DFT results

Within vdW-DF-cx, CrB (space group P63/mmc, #194) is found to have a N(E) within ~0.2 eV of E_F of 0.680 states/eV per atom and a Fermi velocity averaged over the Fermi surface of 2.832 10⁵ m/s. Within PET-OMat-S (machine-learned potential), Mo5Ge3 (space group I4/mcm) (-1.5% uniaxial strain along [110]) is found to have a total energy per atom referenced to zero strain of 3.149 meV/atom and an applied uniaxial stress (σ > 0 for tension) of -4.481 GPa.